Simulation summary

bare Si(100)-p(2×2) surface with asymmetric dimers, one impact of a neutral 5 eV H atom, projectile launched perpendicular to the surface, aimed to miss top-layer silicon by 1.79 Å and silicon 1.4 Å deep by 0.84 Å, 0 K substrate, depths taken from the highest host atom, negative above it / r2SCAN molecular dynamics (remark: the total energy wasn't well conserved; one trajectory, not a mean) / net potential-energy increase ΔE_p after 0.3 fs -0.13 eV / net potential-energy increase ΔE_p after 2.3 fs -0.35 eV / net potential-energy increase ΔE_p after 4.2 fs -0.78 eV / net potential-energy increase ΔE_p after 6.1 fs -1.40 eV / net potential-energy increase ΔE_p after 7.9 fs -1.32 eV / net potential-energy increase ΔE_p after 9.8 fs -0.13 eV